Compound  Symmetry  Case  Method  Remark  C<sub>Q</sub>(¹¹⁵In) [MHz]  N↑ − N↓ in the atom's Voronoi cell [electrons]
IGZO  No. 10  V<sub>O</sub>-V<sub>O</sub> complex, Ga and Zn ordered in rows, charge +1, spin 1/2, on the O site with 3 In and 1 Zn at a mean 2.12 Å and the O site with 3 In and 1 Zn at a mean 2.12 Å, about C2h symmetry, nucleus: In with 5 O at 2.12 to 2.20 Å, with the most spin, mean of 2 alike  PBEsol on HSE06 geometries  this charge is never the stable one  160  0.095
bixbyite indium sesquioxide  No. 206  Si<sub>In</sub>-Mg<sub>In</sub> complex, charge +1, spin 1/2, on the In site with 6 O at a mean 2.18 Å and the In site with 6 O at a mean 2.19 Å, about C1 symmetry, nucleus: In with 6 O at 2.12 to 2.29 Å, 2.24 Å from the atom with the most spin  r2SCAN on HSE06 geometries  a lower, rearranged state exists  150  -0.005